{"compound": "BaPbW2O8", "space_group": "I-4", "method": "PET-MAD-S 1.6 (machine-learned potential)", "lowest optical-branch frequency at the BZ center (negative for an imaginary mode) [1/cm]": 37.43}